Relaxed structures from a DFT study of these cases:
- a 2-atom Ni cluster on α-cristobalite SiO2(101) with 2.4 OSiMe3 and 2.4 OH per nm²
- a single Ni adatom on α-cristobalite SiO2(101) with 2.4 OSiMe3 and 2.4 OH per nm²
- a 3-atom Ni cluster on α-cristobalite SiO2(101) with 2.4 OSiMe3 and 2.4 OH per nm²
- a 4-atom Ni cluster on α-cristobalite SiO2(101) with 2.4 OSiMe3 and 2.4 OH per nm²
- a 5-atom Ni cluster on α-cristobalite SiO2(101) with 2.4 OSiMe3 and 2.4 OH per nm²
- a 6-atom Ni cluster on α-cristobalite SiO2(101) with 2.4 OSiMe3 and 2.4 OH per nm²

They can include metastable forms and reference structures, such as a clean host or a free molecule. Learned potentials proposed many of the starting structures, and made any amorphous part.

A slab (C12H48Ni2O64Si36, net moment 2 μB), relaxed in r2SCAN+rVV10 with the first 40 atoms held:
162
Lattice="12.8567 0 0 -2.0524 12.6918 0 0 0 30.6" pbc="T T F"
H 7.08 2.814 2
H 3.353 5.987 2
H -0.375 9.16 2
H 8.755 12.333 2
H 1.73 0.184 2.474
H 10.859 3.357 2.474
H 7.132 6.53 2.474
H 3.405 9.703 2.474
O 5.86 1.102 3.332
O 2.133 4.275 3.332
O 11.262 7.448 3.332
O 7.535 10.621 3.332
Si 6.589 2.542 3.355
Si 2.862 5.715 3.355
Si -0.866 8.888 3.355
Si 8.264 12.061 3.355
Si 2.254 0.294 3.843
O 9.266 0.518 3.774
Si 11.383 3.467 3.843
O 5.539 3.691 3.774
Si 7.656 6.64 3.843
O 1.812 6.864 3.774
Si 3.929 9.813 3.843
O 10.942 10.037 3.774
O 0 2.816 3.898
O 9.129 5.989 3.898
O 5.402 9.162 3.898
O 1.675 12.335 3.898
Si 5.232 0.017 4.345
O 2.383 1.84 4.29
Si 1.505 3.19 4.345
O 11.512 5.013 4.29
Si 10.634 6.363 4.345
O 7.785 8.186 4.29
Si 6.907 9.536 4.345
O 4.058 11.358 4.29
O 7.806 2.577 4.414
O 4.078 5.75 4.414
O 0.351 8.923 4.414
O 9.48 12.096 4.414
Si 9.105 1.723 4.836
Si 5.377 4.892 4.847
Si 1.649 8.069 4.839
O 10.411 2.671 4.865
O 6.681 5.845 4.865
O 2.955 9.02 4.867
Si 10.776 11.235 4.852
O -0.772 12.187 4.866
O 5.274 0.616 5.845
O 10.687 7.002 5.826
O 6.929 10.152 5.847
O 1.527 3.8 5.852
O 8.889 1.126 6.312
O 5.18 4.294 6.332
O 1.437 7.487 6.325
O 10.567 10.637 6.337
O 9.615 5.061 7.205
Si 4.856 0.191 7.343
O 0.52 1.866 7.291
Si 10.257 6.542 7.311
O 5.884 8.229 7.273
Si 6.515 9.714 7.348
O 2.137 11.405 7.309
Si 1.137 3.357 7.36
O 11.111 0.59 7.651
O 7.381 3.766 7.718
O 3.644 6.946 7.681
O -0.123 10.078 7.742
Si 9.612 1.168 7.752
Si 5.87 4.323 7.794
Si 2.139 7.503 7.774
Si -1.632 10.662 7.814
O 3.743 1.208 7.907
O 9.146 7.561 7.882
O 0.019 4.343 7.994
O 5.409 10.721 7.965
O 6.132 0.237 8.322
Si 12.57 0.878 8.291
O 9.687 2.676 8.337
O 2.427 3.424 8.328
Si 8.876 4.071 8.255
O 11.543 6.579 8.281
Si 5.117 7.227 8.287
O 7.788 9.758 8.334
Si 1.359 10.39 8.288
O 5.921 5.831 8.383
O 2.172 9.003 8.403
O -1.545 12.168 8.395
O 8.75 0.235 8.732
O 1.291 6.549 8.744
O 5.013 3.379 8.775
O 10.356 9.734 8.803
Si 3.652 2.512 8.865
Si -0.084 5.707 8.864
Si 9.007 8.841 8.868
Si 5.338 12.068 8.869
O 8.908 4.693 9.75
O 12.488 1.479 9.792
O 5.068 7.813 9.797
O 1.294 11.005 9.819
H 12.11 2.354 9.925
H 8.461 5.529 9.915
H 1.186 11.957 9.948
H 4.715 8.694 9.956
O 8.744 8.308 10.349
O 3.425 2.002 10.369
O -0.296 5.401 10.427
H 0.316 8.455 10.389
O 5.164 11.722 10.427
H 7.73 2.16 10.556
H 11.419 8.334 10.599
H 6.054 1.78 10.96
H 3.881 4.998 11.041
C -0.484 8.186 11.101
H 9.979 0.346 11.164
C 7.081 1.738 11.328
H 0.969 3.61 11.426
H 6.462 9.9 11.351
H 6.933 6.083 11.546
H 2.346 6.73 11.478
H 5.281 4.071 11.58
Ni 0.853 10.133 11.638
Si -0.101 6.46 11.712
C 4.239 4.308 11.808
Si 5.544 12.688 11.751
Si 3.251 2.727 11.871
Si 8.173 8.176 11.903
H -0.458 8.87 11.989
C 7.386 12.68 12.043
H 0.936 1.981 12.107
H 8.572 5.684 12.096
C 6.616 9.166 12.142
H 7.157 2.393 12.2
C 1.432 2.953 12.163
C 7.748 6.389 12.21
H 5.739 8.519 12.174
C 1.654 6.54 12.302
H 7.776 11.696 12.302
H 4.218 4.839 12.763
H 1.98 5.641 12.823
H 10.592 5.827 12.75
H 9.757 9.848 12.796
H 9.677 0.664 12.87
H 3.55 11.854 12.946
H 3.546 0.568 13.034
H 1.733 7.389 12.991
H 10.401 8.227 13.022
C 9.488 8.819 13.048
C 11.639 5.83 13.052
H 6.67 9.707 13.089
H 5.011 1.55 13.176
C 3.923 1.591 13.171
H 1.246 3.369 13.156
H 7.369 6.286 13.231
C 4.607 11.998 13.194
H 11.917 4.8 13.29
H 4.999 11.027 13.496
Ni 1.132 10.761 13.627
H 11.733 6.424 13.964
H 9.121 8.817 14.078
H 4.663 12.667 14.057
H 3.594 1.93 14.158

A slab (C12H48Ni2O64Si36, net moment 2 μB), relaxed in r2SCAN+rVV10 with the first 40 atoms held:
162
Lattice="12.8567 0 0 -2.0524 12.6918 0 0 0 30.6" pbc="T T F"
H 7.08 2.814 2
H 3.353 5.987 2
H -0.375 9.16 2
H 8.755 12.333 2
H 1.73 0.184 2.474
H 10.859 3.357 2.474
H 7.132 6.53 2.474
H 3.405 9.703 2.474
O 5.86 1.102 3.332
O 2.133 4.275 3.332
O 11.262 7.448 3.332
O 7.535 10.621 3.332
Si 6.589 2.542 3.355
Si 2.862 5.715 3.355
Si -0.866 8.888 3.355
Si 8.264 12.061 3.355
Si 2.254 0.294 3.843
O 9.266 0.518 3.774
Si 11.383 3.467 3.843
O 5.539 3.691 3.774
Si 7.656 6.64 3.843
O 1.812 6.864 3.774
Si 3.929 9.813 3.843
O 10.942 10.037 3.774
O 0 2.816 3.898
O 9.129 5.989 3.898
O 5.402 9.162 3.898
O 1.675 12.335 3.898
Si 5.232 0.017 4.345
O 2.383 1.84 4.29
Si 1.505 3.19 4.345
O 11.512 5.013 4.29
Si 10.634 6.363 4.345
O 7.785 8.186 4.29
Si 6.907 9.536 4.345
O 4.058 11.358 4.29
O 7.806 2.577 4.414
O 4.078 5.75 4.414
O 0.351 8.923 4.414
O 9.48 12.096 4.414
Si 9.104 1.722 4.837
Si 5.377 4.891 4.848
Si 1.649 8.068 4.839
O 10.411 2.67 4.866
O 6.681 5.845 4.865
O 2.956 9.018 4.867
Si 10.777 11.239 4.854
O -0.77 12.186 4.866
O 5.276 0.629 5.838
O 10.674 6.998 5.829
O 6.933 10.152 5.846
O 1.526 3.794 5.851
O 8.89 1.113 6.31
O 5.179 4.29 6.33
O 1.437 7.488 6.327
O 10.564 10.685 6.358
O 9.625 5.038 7.202
O 5.888 8.206 7.246
O 2.155 11.382 7.243
Si 4.844 0.182 7.326
O 0.522 1.845 7.288
Si 10.255 6.524 7.315
Si 6.516 9.693 7.338
Si 1.139 3.342 7.356
O 11.11 0.56 7.651
O 7.381 3.755 7.713
O 3.643 6.937 7.685
O -0.125 10.118 7.733
Si 9.609 1.143 7.752
Si 5.867 4.304 7.794
Si 2.139 7.498 7.778
Si -1.644 10.667 7.839
O 3.732 1.197 7.89
O 9.137 7.525 7.908
O 0.022 4.334 7.981
O 5.4 10.69 7.959
Si 8.879 4.049 8.25
Si 1.37 10.396 8.248
O 6.124 0.217 8.303
Si 12.552 0.893 8.307
O 9.684 2.651 8.335
O 2.428 3.412 8.321
O 11.548 6.566 8.275
Si 5.123 7.214 8.273
O 7.782 9.732 8.332
O 5.914 5.813 8.387
O 2.18 9.009 8.39
O -1.555 12.17 8.483
O 8.742 0.207 8.73
O 1.287 6.55 8.749
O 5.014 3.353 8.769
O 10.35 9.703 8.787
Si 5.325 12.045 8.847
Si 3.647 2.491 8.863
Si -0.082 5.692 8.861
Si 8.999 8.818 8.879
O 8.914 4.669 9.746
O 1.228 11.136 9.716
O 12.434 1.553 9.774
O 5.09 7.826 9.775
H 12.113 2.456 9.867
H 8.452 5.496 9.914
H 4.856 8.751 9.896
O 3.409 2.004 10.368
O -0.304 5.348 10.412
O 8.717 8.307 10.364
H -0.046 8.393 10.385
H 1.871 10.987 10.416
O 5.115 11.683 10.401
H 7.674 2.117 10.584
Ni -0.495 11.89 10.589
H 11.13 8.123 10.827
H 5.989 1.741 10.959
H 3.825 4.982 11.094
C -0.704 8.063 11.196
H 9.914 0.323 11.255
C 7.01 1.688 11.34
H 6.435 9.884 11.341
H 0.91 3.578 11.425
H 6.834 6.054 11.392
H 5.227 4.053 11.626
H 2.222 6.796 11.591
Si -0.21 6.36 11.748
Si 5.465 12.634 11.747
Si 3.194 2.696 11.875
C 4.183 4.281 11.853
Si 8.097 8.114 11.893
H -0.606 8.807 11.992
H 0.901 1.924 12.064
C 1.374 2.909 12.149
H 8.424 5.613 12.056
C 7.607 6.331 12.117
C 6.566 9.146 12.133
C 7.292 12.63 12.105
H 7.076 2.332 12.222
H 5.675 8.516 12.159
C 1.536 6.476 12.379
H 7.696 11.649 12.355
Ni -1.444 11.674 12.445
H 10.506 5.536 12.673
H 4.155 4.798 12.815
H 1.905 5.538 12.79
H 9.773 9.644 12.853
H 3.401 11.876 12.881
H 9.547 0.602 12.951
C 11.539 5.583 13.021
H 3.378 0.556 13.06
H 7.153 6.221 13.106
C 9.384 8.651 13.12
H 6.628 9.685 13.08
C 4.465 11.895 13.128
H 4.921 1.438 13.158
C 3.838 1.543 13.176
H 1.176 3.295 13.153
H 11.869 4.56 13.214
H 1.57 7.229 13.172
H 10.236 7.975 13.169
H 4.779 10.87 13.331
H 11.557 6.127 13.968
H 8.944 8.715 14.118
H 4.572 12.468 14.052
H 3.555 1.921 14.162

A slab (C12H48Ni2O64Si36), relaxed in r2SCAN+rVV10 with the first 40 atoms held:
162
Lattice="12.8567 0 0 -2.0524 12.6918 0 0 0 30.6" pbc="T T F"
H 7.08 2.814 2
H 3.353 5.987 2
H -0.375 9.16 2
H 8.755 12.333 2
H 1.73 0.184 2.474
H 10.859 3.357 2.474
H 7.132 6.53 2.474
H 3.405 9.703 2.474
O 5.86 1.102 3.332
O 2.133 4.275 3.332
O 11.262 7.448 3.332
O 7.535 10.621 3.332
Si 6.589 2.542 3.355
Si 2.862 5.715 3.355
Si -0.866 8.888 3.355
Si 8.264 12.061 3.355
Si 2.254 0.294 3.843
O 9.266 0.518 3.774
Si 11.383 3.467 3.843
O 5.539 3.691 3.774
Si 7.656 6.64 3.843
O 1.812 6.864 3.774
Si 3.929 9.813 3.843
O 10.942 10.037 3.774
O 0 2.816 3.898
O 9.129 5.989 3.898
O 5.402 9.162 3.898
O 1.675 12.335 3.898
Si 5.232 0.017 4.345
O 2.383 1.84 4.29
Si 1.505 3.19 4.345
O 11.512 5.013 4.29
Si 10.634 6.363 4.345
O 7.785 8.186 4.29
Si 6.907 9.536 4.345
O 4.058 11.358 4.29
O 7.806 2.577 4.414
O 4.078 5.75 4.414
O 0.351 8.923 4.414
O 9.48 12.096 4.414
Si 9.107 1.726 4.832
Si 5.374 4.889 4.84
Si 1.645 8.069 4.836
O 10.413 2.674 4.865
O 6.678 5.845 4.867
O 2.957 9.013 4.868
Si 10.777 11.234 4.858
O -0.773 12.188 4.865
O 5.292 0.611 5.848
O 1.533 3.803 5.847
O 10.683 6.973 5.839
O 6.946 10.171 5.846
O 8.903 1.135 6.31
O 5.161 4.25 6.305
O 1.391 7.485 6.313
O 10.577 10.65 6.352
O 5.755 8.308 7.179
Si 4.796 0.213 7.331
O 0.461 1.899 7.287
Si 1.092 3.386 7.345
O 9.557 5.086 7.257
Si 10.213 6.56 7.33
Si 6.471 9.752 7.334
O 2.031 11.453 7.262
O 11.078 0.602 7.74
O 3.568 6.914 7.658
Si 9.588 1.213 7.765
O 3.722 1.306 7.831
O 7.329 3.737 7.753
Si 5.837 4.342 7.767
Si 2.08 7.53 7.765
O 9.118 7.625 7.836
O -0.16 10.077 7.836
O -0.023 4.408 7.917
Si -1.663 10.677 7.851
O 5.374 10.778 7.943
O 5.927 5.898 8.207
Si 5.058 7.24 8.157
Si 12.557 0.908 8.32
O 9.67 2.721 8.337
Si 8.811 4.096 8.3
O 11.472 6.596 8.34
O 2.193 9.042 8.341
Si 1.346 10.424 8.314
O 6.03 0.231 8.376
O 2.352 3.459 8.353
O 7.681 9.715 8.396
O -1.561 12.195 8.413
O 8.671 0.308 8.72
Si 3.612 2.571 8.835
O 4.945 3.48 8.79
O 1.217 6.62 8.762
O 10.267 9.792 8.83
Si -0.128 5.723 8.858
Si 8.956 8.838 8.894
Si 5.285 12.109 8.868
O 5.006 7.87 9.684
O 12.537 1.532 9.819
O 8.792 4.779 9.761
H 4.63 8.753 9.796
O 1.417 11.022 9.821
H 12.208 2.429 9.938
H 1.07 11.905 9.975
H 7.956 4.923 10.235
O 3.411 2.016 10.32
O -0.288 5.301 10.403
O 8.738 8.27 10.373
O 5.202 11.767 10.444
H 0.14 8.434 10.584
H 8.263 12.289 10.681
H 6.994 1.969 10.778
H 8.744 2.134 10.817
H 5.595 5.506 10.775
H 11.302 8.083 10.935
Ni 6.009 6.992 11.202
C -0.54 8.012 11.329
H 6.335 9.783 11.304
C 7.888 1.737 11.365
H 2.395 6.323 11.351
C 7.825 12.171 11.675
Si 6.008 12.593 11.668
Si -0.054 6.266 11.753
H 5.629 3.157 11.906
H 1.356 3.445 11.916
Si 8.05 7.978 11.861
Si 3.409 2.087 11.964
H 8.037 11.161 12.024
Ni 6.148 4.876 12.122
H 8.407 5.536 12.122
H 5.467 8.455 12.127
C 6.448 9.003 12.055
H 2.642 12.66 12.069
C 1.751 6.259 12.233
H -0.479 8.653 12.213
H 10.398 0.174 12.34
H 1.006 1.765 12.3
H 7.819 2.29 12.307
H 0.923 12.383 12.335
C 7.582 6.228 12.359
C 1.701 2.586 12.495
H 4.353 4.342 12.503
C 3.803 0.37 12.556
C 4.726 3.293 12.566
H 2.042 5.373 12.798
H 10.684 5.541 12.797
H 9.643 9.66 12.798
H 1.97 7.13 12.857
H 6.507 9.473 13.041
C 11.739 5.524 13.084
C 9.283 8.669 13.087
H 10.149 8.011 13.17
H 4.662 11.154 13.185
H 12.02 4.483 13.26
C 5.199 12.099 13.279
H 7.531 6.314 13.461
H 6.541 0.163 13.618
H 3.966 0.338 13.636
H 1.645 2.841 13.556
H 4.984 3.057 13.603
H 11.841 6.063 14.029
H 8.829 8.742 14.079
H 5.951 11.981 14.063

A slab (C12H48Ni2O64Si36, net moment 2 μB), relaxed in PBEsol with the first 40 atoms held:
162
Lattice="12.8567 0 0 -2.0524 12.6918 0 0 0 30.6" pbc="T T F"
H 7.08 2.814 2
H 3.353 5.987 2
H -0.375 9.16 2
H 8.755 12.333 2
H 1.73 0.184 2.474
H 10.859 3.357 2.474
H 7.132 6.53 2.474
H 3.405 9.703 2.474
O 5.86 1.102 3.332
O 2.133 4.275 3.332
O 11.262 7.448 3.332
O 7.535 10.621 3.332
Si 6.589 2.542 3.355
Si 2.862 5.715 3.355
Si -0.866 8.888 3.355
Si 8.264 12.061 3.355
Si 2.254 0.294 3.843
O 9.266 0.518 3.774
Si 11.383 3.467 3.843
O 5.539 3.691 3.774
Si 7.656 6.64 3.843
O 1.812 6.864 3.774
Si 3.929 9.813 3.843
O 10.942 10.037 3.774
O 0 2.816 3.898
O 9.129 5.989 3.898
O 5.402 9.162 3.898
O 1.675 12.335 3.898
Si 5.232 0.017 4.345
O 2.383 1.84 4.29
Si 1.505 3.19 4.345
O 11.512 5.013 4.29
Si 10.634 6.363 4.345
O 7.785 8.186 4.29
Si 6.907 9.536 4.345
O 4.058 11.358 4.29
O 7.806 2.577 4.414
O 4.078 5.75 4.414
O 0.351 8.923 4.414
O 9.48 12.096 4.414
Si 1.65 8.068 4.849
Si 9.109 1.721 4.851
O 10.418 2.675 4.883
Si 5.379 4.891 4.861
O 6.688 5.846 4.882
O 2.963 9.016 4.881
Si 10.781 11.229 4.857
O -0.776 12.2 4.884
O 5.268 0.644 5.845
O 10.68 7.002 5.839
O 1.499 3.8 5.863
O 6.953 10.155 5.855
O 8.919 1.13 6.346
O 1.421 7.474 6.335
O 10.598 10.559 6.321
O 5.179 4.314 6.363
O 9.584 5.128 7.288
Si 10.213 6.621 7.341
O 5.785 8.304 7.278
O 2.006 11.522 7.284
Si 4.782 0.276 7.353
Si 1.093 3.502 7.405
Si 6.47 9.771 7.356
O 0.365 2.053 7.464
O 3.599 6.899 7.717
O 11.065 0.586 7.838
Si 9.571 1.216 7.826
O 7.359 3.796 7.792
Si 5.853 4.391 7.84
Si 2.143 7.607 7.78
Si -1.596 10.647 7.803
O 3.721 1.387 7.865
O 9.08 7.654 7.865
O -0.105 10.021 7.851
O 5.379 10.839 7.9
O 0.033 4.586 7.984
O -1.459 12.222 8.177
Si 12.575 0.864 8.331
Si 8.855 4.12 8.332
Si 5.063 7.276 8.307
O 2.329 9.136 8.276
O 6.044 0.306 8.371
O 9.699 2.736 8.374
O 2.383 3.564 8.375
O 5.945 5.918 8.397
O 11.466 6.736 8.363
O 7.697 9.8 8.417
Si 1.384 10.471 8.361
O 8.652 0.353 8.825
O 10.303 9.827 8.82
Si 3.61 2.629 8.901
O 4.97 3.517 8.874
Si -0.112 5.907 8.915
O 1.223 6.823 8.856
Si 8.966 8.909 8.897
Si 5.259 12.128 8.884
O 4.99 7.873 9.822
O 8.888 4.693 9.854
H 4.607 8.762 9.926
O 1.445 11.066 9.856
O 12.658 1.188 9.965
H 8.425 5.527 10.038
H 12.362 2.052 10.304
O 3.324 2.123 10.4
O 8.779 8.352 10.398
H 0.58 11.275 10.361
O 5.099 11.663 10.422
O -0.325 5.556 10.486
H 0.103 8.69 10.695
H 7.497 2.118 10.852
H 11.206 8.326 11.077
Ni -1.334 12.444 11.128
H 5.813 1.638 11.175
H 6.395 9.876 11.372
Ni -1.029 10.369 11.36
H 0.849 3.601 11.519
H 2.325 6.884 11.48
C -0.606 8.285 11.454
H 9.75 0.589 11.563
C 6.841 1.596 11.567
H 6.999 6.024 11.623
H 3.988 4.881 11.686
Si -0.094 6.508 11.842
Si 5.359 12.534 11.839
Si 8.162 8.196 11.942
Si 3.103 2.557 11.996
H 8.684 5.721 12.149
H 5.709 8.415 12.108
C 6.558 9.112 12.147
H 5.248 3.753 12.229
H 7.684 11.61 12.162
C 7.183 12.585 12.244
H 0.729 1.974 12.297
C 1.289 2.93 12.275
C 7.819 6.391 12.264
C 1.695 6.574 12.329
C 4.191 4.032 12.356
H -0.492 8.855 12.423
H 6.876 2.158 12.515
H 2.947 0.221 12.738
H 2.059 5.602 12.691
H 9.845 9.819 12.828
H 3.325 11.519 12.817
H 10.641 5.803 12.936
H 4.585 0.865 13.082
C 3.515 1.108 13.08
H 1.834 7.31 13.138
H 6.553 9.614 13.126
C 11.711 5.779 13.19
C 9.409 8.855 13.163
C 4.361 11.674 13.157
H 9.384 0.259 13.274
H 1.149 3.393 13.267
H 7.464 6.29 13.303
H 10.239 8.155 13.339
H 4.056 4.377 13.395
H 11.994 4.726 13.357
H 4.786 10.69 13.405
H 3.209 1.321 14.119
H -1.005 6.322 14.138
H 8.91 9.029 14.133
H 4.332 12.275 14.081

A slab (C12H48Ni2O64Si36, net moment 2 μB), relaxed in rev-vdW-DF2 with the first 40 atoms held:
162
Lattice="12.8567 0 0 -2.0524 12.6918 0 0 0 30.6" pbc="T T F"
H 7.08 2.814 2
H 3.353 5.987 2
H -0.375 9.16 2
H 8.755 12.333 2
H 1.73 0.184 2.474
H 10.859 3.357 2.474
H 7.132 6.53 2.474
H 3.405 9.703 2.474
O 5.86 1.102 3.332
O 2.133 4.275 3.332
O 11.262 7.448 3.332
O 7.535 10.621 3.332
Si 6.589 2.542 3.355
Si 2.862 5.715 3.355
Si -0.866 8.888 3.355
Si 8.264 12.061 3.355
Si 2.254 0.294 3.843
O 9.266 0.518 3.774
Si 11.383 3.467 3.843
O 5.539 3.691 3.774
Si 7.656 6.64 3.843
O 1.812 6.864 3.774
Si 3.929 9.813 3.843
O 10.942 10.037 3.774
O 0 2.816 3.898
O 9.129 5.989 3.898
O 5.402 9.162 3.898
O 1.675 12.335 3.898
Si 5.232 0.017 4.345
O 2.383 1.84 4.29
Si 1.505 3.19 4.345
O 11.512 5.013 4.29
Si 10.634 6.363 4.345
O 7.785 8.186 4.29
Si 6.907 9.536 4.345
O 4.058 11.358 4.29
O 7.806 2.577 4.414
O 4.078 5.75 4.414
O 0.351 8.923 4.414
O 9.48 12.096 4.414
Si 9.107 1.719 4.853
O 10.419 2.674 4.893
Si 5.378 4.888 4.867
O 6.689 5.847 4.892
Si 1.649 8.064 4.856
O 2.964 9.016 4.892
Si 10.781 11.227 4.866
O -0.773 12.198 4.893
O 5.26 0.651 5.844
O 10.679 7.015 5.837
O 1.514 3.82 5.857
O 6.937 10.158 5.861
O 8.895 1.111 6.339
O 1.413 7.456 6.34
O 10.593 10.555 6.333
O 5.181 4.287 6.363
Si 4.754 0.279 7.347
O 9.535 5.138 7.257
Si 10.179 6.631 7.332
O 5.749 8.309 7.295
O 2.007 11.504 7.287
O 0.35 2.029 7.383
Si 1.064 3.492 7.385
Si 6.434 9.782 7.363
O 3.588 6.855 7.739
O 11.06 0.538 7.802
Si 9.575 1.197 7.808
O 3.668 1.38 7.843
O 7.353 3.739 7.828
Si 5.851 4.36 7.846
Si 2.129 7.569 7.793
O 9.045 7.676 7.841
Si -1.607 10.642 7.824
O -0.024 4.57 7.939
O -0.116 10.001 7.888
O 5.336 10.856 7.898
O -1.455 12.217 8.216
Si 12.565 0.864 8.302
O 9.739 2.729 8.336
Si 8.864 4.1 8.319
Si 5.059 7.247 8.318
O 2.327 9.104 8.287
O 6.015 0.342 8.37
O 2.326 3.554 8.4
O 5.967 5.898 8.383
O 11.421 6.729 8.378
O 7.658 9.821 8.436
Si 1.387 10.447 8.369
O 8.639 0.362 8.82
O 10.275 9.828 8.838
Si 3.568 2.615 8.897
O 4.934 3.505 8.871
Si -0.154 5.876 8.901
O 1.189 6.79 8.86
Si 8.928 8.915 8.9
Si 5.229 12.154 8.882
O 8.938 4.679 9.843
O 4.99 7.819 9.848
O 12.614 1.279 9.915
O 1.475 11.05 9.869
H 8.445 5.491 10.044
H 4.545 8.673 9.989
H 12.203 2.114 10.205
O 3.307 2.083 10.397
O 8.738 8.327 10.394
H 0.637 11.279 10.376
O 5.063 11.733 10.434
O -0.365 5.48 10.463
H 7.544 2.222 10.725
H -0.04 8.606 10.728
H 5.867 1.75 11.076
H 11.068 8.244 11.055
H 6.319 9.853 11.184
Ni -1.439 12.506 11.228
H 6.743 6.073 11.337
H 9.781 0.789 11.435
H 3.853 4.998 11.4
C 6.895 1.727 11.463
H 0.823 3.578 11.493
C -0.764 8.19 11.458
Ni -1.131 10.424 11.463
H 2.186 6.879 11.607
Si -0.237 6.415 11.848
Si 5.415 12.668 11.797
H 5.215 3.982 11.909
Si 8.01 8.147 11.895
H 7.782 11.773 11.896
Si 3.124 2.662 11.958
C 9.323 0.034 12.09
C 4.16 4.217 12.111
H 8.295 5.634 12.125
C 7.475 6.365 12.108
C 6.519 9.251 12.079
H 0.778 1.995 12.344
C 1.301 2.967 12.272
H 5.62 8.657 12.291
H 6.934 2.329 12.386
C 1.529 6.566 12.433
H -0.676 8.739 12.431
H 10.473 5.555 12.752
H 3.231 0.377 12.879
H 1.926 5.635 12.854
H 6.681 9.938 12.919
H 3.43 11.701 12.917
H 9.658 9.624 13.042
H 9.541 0.321 13.133
H 4.098 4.641 13.126
C 11.511 5.604 13.11
H 6.953 6.285 13.076
H 4.751 1.25 13.229
C 3.663 1.35 13.165
H 1.162 3.468 13.243
H 1.585 7.341 13.214
C 9.226 8.625 13.234
C 4.473 11.89 13.213
H 11.847 4.572 13.295
H 10.05 7.912 13.361
H 4.912 10.934 13.523
H 11.523 6.14 14.071
H 4.462 12.556 14.089
H 3.285 1.598 14.171
H 8.681 8.677 14.192

A slab (C12H48Ni2O64Si36, net moment 2 μB), relaxed in PBEsol with the first 40 atoms held:
162
Lattice="12.8567 0 0 -2.0524 12.6918 0 0 0 30.6" pbc="T T F"
H 7.08 2.814 2
H 3.353 5.987 2
H -0.375 9.16 2
H 8.755 12.333 2
H 1.73 0.184 2.474
H 10.859 3.357 2.474
H 7.132 6.53 2.474
H 3.405 9.703 2.474
O 5.86 1.102 3.332
O 2.133 4.275 3.332
O 11.262 7.448 3.332
O 7.535 10.621 3.332
Si 6.589 2.542 3.355
Si 2.862 5.715 3.355
Si -0.866 8.888 3.355
Si 8.264 12.061 3.355
Si 2.254 0.294 3.843
O 9.266 0.518 3.774
Si 11.383 3.467 3.843
O 5.539 3.691 3.774
Si 7.656 6.64 3.843
O 1.812 6.864 3.774
Si 3.929 9.813 3.843
O 10.942 10.037 3.774
O 0 2.816 3.898
O 9.129 5.989 3.898
O 5.402 9.162 3.898
O 1.675 12.335 3.898
Si 5.232 0.017 4.345
O 2.383 1.84 4.29
Si 1.505 3.19 4.345
O 11.512 5.013 4.29
Si 10.634 6.363 4.345
O 7.785 8.186 4.29
Si 6.907 9.536 4.345
O 4.058 11.358 4.29
O 7.806 2.577 4.414
O 4.078 5.75 4.414
O 0.351 8.923 4.414
O 9.48 12.096 4.414
Si 1.651 8.069 4.848
Si 9.106 1.721 4.85
O 10.418 2.671 4.882
Si 5.378 4.89 4.861
O 6.687 5.846 4.881
O 2.962 9.02 4.884
Si 10.778 11.234 4.864
O -0.766 12.188 4.882
O 10.698 6.993 5.84
O 5.285 0.609 5.86
O 1.522 3.79 5.868
O 6.941 10.153 5.855
O 8.878 1.131 6.338
O 1.414 7.497 6.341
O 5.171 4.297 6.355
O 10.566 10.641 6.36
O 9.657 5.032 7.234
O 0.556 1.842 7.334
Si 10.289 6.523 7.336
O 5.927 8.21 7.288
O 2.176 11.388 7.342
Si 4.893 0.181 7.372
Si 1.16 3.344 7.391
Si 6.549 9.703 7.366
O 11.122 0.601 7.648
O 3.657 6.96 7.635
O 7.39 3.781 7.721
Si 9.614 1.168 7.781
Si 5.872 4.33 7.821
Si 2.147 7.505 7.782
O -0.107 10.093 7.757
Si -1.628 10.659 7.844
O 9.163 7.527 7.924
O 3.772 1.188 7.959
O 5.432 10.697 8.001
O 0.036 4.316 8.058
Si 12.568 0.878 8.335
Si 8.88 4.073 8.295
O 11.579 6.574 8.312
Si 5.112 7.237 8.301
Si 1.372 10.393 8.328
O 6.173 0.229 8.358
O 9.679 2.666 8.404
O 2.464 3.424 8.35
O 5.908 5.833 8.437
O 7.832 9.754 8.35
O 2.176 8.995 8.453
O -1.562 12.155 8.465
O 8.789 0.213 8.784
O 5.046 3.371 8.827
O 1.337 6.527 8.77
O 10.396 9.698 8.845
Si 3.678 2.503 8.915
Si -0.051 5.698 8.916
Si 9.032 8.815 8.91
Si 5.372 12.043 8.919
O 12.453 1.477 9.842
O 8.89 4.697 9.796
O 5.001 7.837 9.807
H 12.093 2.374 9.943
H 8.508 5.58 9.932
H 4.669 8.744 9.924
O 1.297 11.021 9.864
H 1.252 11.992 9.972
O 3.442 1.987 10.422
O 8.755 8.283 10.394
O -0.255 5.422 10.496
H 0.586 8.486 10.478
O 5.192 11.667 10.476
H -1.211 8.409 10.582
H 7.811 2.127 10.804
H 6.105 1.717 11.118
C -0.279 8.237 11.138
H 10.032 0.189 11.281
H 4.087 4.911 11.343
H 2.518 6.657 11.37
C 7.127 1.649 11.523
H 1.056 3.683 11.531
H 6.47 9.84 11.683
Ni 0.892 10.154 11.681
Si 0.07 6.504 11.756
H 5.404 3.85 11.907
Si 5.574 12.574 11.855
Si 3.273 2.619 11.977
H 7.288 5.924 11.975
H 5.843 8.209 12.007
Si 8.312 8.18 12.004
H 0.897 2.006 12.112
C 4.353 4.138 12.079
H 9.057 5.763 12.128
H -0.278 8.895 12.077
C 1.461 2.944 12.239
C 1.86 6.532 12.245
C 7.415 12.531 12.159
C 6.632 8.927 12.274
C 8.189 6.367 12.432
H 7.777 11.528 12.43
H 7.168 2.24 12.452
H 9.763 10.093 12.663
H 2.18 5.643 12.805
H 1.998 7.426 12.884
H 3.422 0.348 13.034
H 9.707 0.514 12.998
H 10.812 6.064 13.033
H 10.569 8.55 13.018
C 9.597 9.064 13.023
H 3.575 11.63 13.021
H 4.289 4.596 13.08
H 4.945 1.259 13.216
C 3.85 1.357 13.207
C -0.963 5.975 13.206
H 1.282 3.313 13.263
H 6.517 9.184 13.34
C 4.643 11.809 13.268
H -0.744 4.925 13.457
H 8.077 6.261 13.525
H 5.078 10.835 13.538
Ni 1.439 10.498 13.675
H -0.704 6.595 14.081
H 9.261 9.128 14.071
H 3.533 1.679 14.214
H 4.684 12.457 14.159
